DFT results

crystal & symmetry & case & method & remark & result \\
\hline
Ag2Cu5Al5 & #156 & Au dopant on an Ag site (next to 9 Ag and 3 Cu), 1 in 8 & rev-vdW-DF2 & - & mean density of states in a window of roughly ±0.4 eV centred on EF 0.317 states/eV per atom \\
(10-10) MgHfAs2 surface & #166 & 5.5 Å film & HSE06 & doubtful: the k-mesh, or the interpolation on it, may be too coarse & calculated lowest direct bandgap 0.647 eV \\
Sc5Si2Te & Fmmm & - & r²SCAN+SOC & - & mean density of states in a window of roughly ±0.4 eV centred on EF 1.133 states/eV per atom \\
In2SeS & #186 & 2D sheet, 4 layers & rVV10 & - & average electron effective mass 0.15 m₀ \\
KPO2H2 & #15 & Ge dopant on a P site, 1 in 4 & r2SCAN & - & net magnetic moment of the simulation cell (spin only) 1 μ_B; largest on-site spin moment 0.289 μ_B \\
FeAg6Cu2 & #69 & - & PBEsol & - & mean atomic volume 15 Å³/atom \\
Cu4SiGeTe6 & #8 & - & BEEF-vdW & - & mean density of states in a window of roughly ±0.4 eV centred on EF 0.278 states/eV per atom; alloy formation enthalpy from the Imm2 parent compounds Cu2GeTe3 and Cu2SiTe3 -1.383 meV per atom \\
HfSn3S5Se3 & #6 & neutral Se vacancy (next to 1 Hf and 2 Sn), 36-atom cell, from the pure elements & optB88-vdW & doubtful: it includes the strain energy of another functional's geometry & E_f 1.4 eV \\
Sc2AlSi2 & P4/mbm & (100) surface, 9.8 Å film & LDA & doubtful: it includes the strain energy of another functional's geometry & surface energy per unit area 1.7 J/m2 \\
(001) PoSe3 surface & #229 & 14.7 Å film & PBEsol & - & electron work function 4.9 eV \\
CoPt4Ni3Si8 & #6 & - & r2SCAN & - & lattice constant a 5.349 Å; lattice parameter b 3.449 Å; c 11.64 Å \\
MnPd8 & #139 & neutral C in an interstitial position, 27-atom cell & PBEsol & - & maximum host-atom displacement 0.055 Å \\
TiSn3S8 & #10 & 2D sheet, 1 layer & r2SCAN & - & directionally averaged hole effective mass (harmonic mean) 0.334 m₀ \\
CuHgF5 & P-1 & Cd substituting for Hg, 1 in 4 & PBEsol & doubtful & net magnetic moment of the simulation cell (spin only) 0.000 μ_B \\
HfPd2Au6 & - & (100) film, about 12 Å thick (on the ordered crystal's own axes), with Hg for the outermost Au & PBEsol & - & average distance from each atom to its closest neighbor 2.821 Å; separation of the outermost nuclei along the surface normal 11.01 Å; substituent–host NN distance in the slab 2.852 Å \\
SrMg6Ag2 & #123 & K dopant on a Sr site, 1 in 4 & PBEsol & - & mean density of states in a window of roughly ±0.4 eV centred on EF 0.407 states/eV per atom \\